[TPSS] ZrTa2Ge6 in C222, No. 21 (remark: doubtful: it includes the strain energy of another functional's geometry): formation energy = -0.4 eV/atom
[N12] MgCu2O3 in Pmmn: density of states within about 0.4 eV of the Fermi level = 0.367 states/eV per atom
[PET-OMAD-S (machine-learned potential)] Ta2NbIn2S6 in C2, No. 5, substitutional Te impurity at the S site, sublattice concentration 1/18: substitution energy = 1.4 eV
[HSE] Ti5Ge3N in P63/mcm, No. 193, substitutional C impurity at the N site, sublattice concentration 1/4 (remark: doubtful: it includes the strain energy of another functional's geometry): substitution energy = 1.7 eV